Simulation summary

Formula & Symmetry & Theory & Result \\
\hline
Nb₃ScO₆ & P6₃22 & r2SCANh & electronic dielectric constant 8.87; lowest optical phonon frequency at Γ 86 cm⁻¹; highest Γ-point phonon frequency including LO–TO splitting 737 cm⁻¹ \\
ZnLi₂SeS & P3m1 & r2SCAN meta-GGA & electronic dielectric constant 5.13; lowest optical phonon frequency at Γ 101 cm⁻¹; highest Γ-point phonon frequency including LO–TO splitting 444 cm⁻¹; mean polar phonon frequency 171 cm⁻¹ \\
TaInO₃ & R3̄ & r2SCANh & electronic dielectric constant 4.99; lowest optical phonon frequency at Γ 46 cm⁻¹; highest Γ-point phonon frequency including LO–TO splitting 777 cm⁻¹ \\
Ga3AsP3H3 & Cmc21 & HSEsol & electronic dielectric constant 7.63; lowest optical phonon frequency at Γ 72 cm⁻¹; highest Γ-point phonon frequency including LO–TO splitting 2407 cm⁻¹ \\
RhTeI & R3m & HSE06+D3 & electronic dielectric constant 12.00; lowest optical phonon frequency at Γ 119 cm⁻¹; highest Γ-point phonon frequency including LO–TO splitting 235 cm⁻¹ \\
GaLaN₂ & Pna2₁ & r2SCAN meta-GGA & electronic dielectric constant 6.76; lowest optical phonon frequency at Γ 57 cm⁻¹; highest Γ-point phonon frequency including LO–TO splitting 679 cm⁻¹; mean polar phonon frequency 221 cm⁻¹ \\
Ti₃ZnBi₂Sr₂O₁₂ & Cm & r2SCAN meta-GGA & electronic dielectric constant 4.80; lowest optical phonon frequency at Γ 72 cm⁻¹; highest Γ-point phonon frequency including LO–TO splitting 837 cm⁻¹ \\
YTiRuO6 & P21/c & HSE06, on the structure from r2SCAN & electronic dielectric constant 6.52 \\
Sm6TaO12 & R-3 & PBEsol, on the structure from r2SCAN & electronic dielectric constant 8.46 \\
β-NaFeO2-type FeLiO₂ & - & HSE06, on the structure from r2SCAN+U & electronic dielectric constant 3.85 \\
GdNdO₃ & Pna2₁ & HSE06, on the structure from r2SCAN & electronic dielectric constant 4.03 \\
Ti₇La₄Pb₄O₂₄ & P1 & r2SCANh & electronic dielectric constant 5.78; lowest optical phonon frequency at Γ 36 cm⁻¹; highest Γ-point phonon frequency including LO–TO splitting 816 cm⁻¹ \\
pyrochlore Ti₂Y₂O₇ & Fd3̄m & r2SCAN meta-GGA & electronic dielectric constant 5.38; lowest optical phonon frequency at Γ 34 cm⁻¹; highest Γ-point phonon frequency including LO–TO splitting 785 cm⁻¹; mean polar phonon frequency 72 cm⁻¹; lowest principal static relative permittivity 216.4 \\
LiBe2GaO4 & I-42m & r2SCAN meta-GGA & electronic dielectric constant 3.14; lowest optical phonon frequency at Γ 296 cm⁻¹; highest Γ-point phonon frequency including LO–TO splitting 959 cm⁻¹; mean polar phonon frequency 491 cm⁻¹ \\
Au₂AgLiNa₂Se₃ & C2/m & r2SCANh & electronic dielectric constant 4.85; lowest optical phonon frequency at Γ -5 cm⁻¹; highest Γ-point phonon frequency including LO–TO splitting 292 cm⁻¹ \\
MgGa2SiAs4 & I-42m & HSEsol & electronic dielectric constant 9.86; lowest optical phonon frequency at Γ 80 cm⁻¹; highest Γ-point phonon frequency including LO–TO splitting 413 cm⁻¹ \\